Calculated properties

[LDA] CeNiAl3Si (cerium nickel aluminum silicide) (Cm) (remark: doubtful: it includes the strain energy of another functional's geometry): CeNiAl4–CeNiSi4 mixing energy (Cmcm endmembers as reference) = -24.78 meV per atom